Computed values

Ni2Zn2Ge (10-10) surface (P-3m1, No. 164), 13.6 Å thick layer
functional: BEEF-vdW
remark: doubtful: it includes the strain energy of another functional's geometry
surface formation energy: 1.41 J/m^2

Pt2Pd (110) surface (I4/mmm, No. 139), 7.8 Å thick layer
functional: DFT-LDA
remark: doubtful: it includes the strain energy of another functional's geometry
surface formation energy: 2.31 J/m^2